a-InGaZnO (In:Ga:Zn = 3:2:1), O atom (bonded to 3 In and 1 Zn; 2.95 Å from the defect) at an O vacancy holding one H (charge -1; as H on metal; the missing O was bonded to 2 In, 1 Ga and 1 Zn; nearest metals Ga at 1.6 Å, In at 2.1 Å, In at 2.2 Å, Zn at 2.9 Å and Zn at 3.0 Å) by LAK on r2SCAN geometries (remark: such values missed their lab check; a learned potential made the glass; it may ionize in a larger cell; metals trap two of the electrons, and in HSE06 such forms are almost never as stable as charge +1) -> ¹⁷O QCC (C_Q) 2.44 MHz
TiN(111) covered by 2/3 ML O + 1/3 ML OH, both on the N sites that continue the bulk lattice, N atom (in C8H27HfN4; bonded to 2 C and Hf) of reacted Hf(NMe2)4 (turned into C8H27HfN4 (with H3 from the slab, on O)), at a coverage of 0.62/nm² by r2SCAN on r2SCAN+rVV10 geometries (remark: an idealized termination; other products may be lower) -> Bader effective charge of nitrogen in the ground state -1.27 e
hafnon (hafnium silicate), zinc replacing hafnium, overall spin moment 1 μB when the defect charge is +1, 0 μB when it is 0 by DD-r2SCAN (remark: the same atoms are lower as another defect; from an extrapolated curve; such values missed their lab check) -> structural relaxation energy of the q = +1 state from the atomic positions of the q = 0 state 1.41 eV, Huang–Rhys S of the final charge state +1 after a vertical transition at the geometry of charge state 0 42
reaction 1/2 [RuCl2(CO)3]2(g) + H2O(g) → Ru(s) + CO2(g) + 2 CO(g) + 2 HCl(g) by CCSD(T) with measured sublimation enthalpies -> reaction enthalpy at 298 K 1.73 eV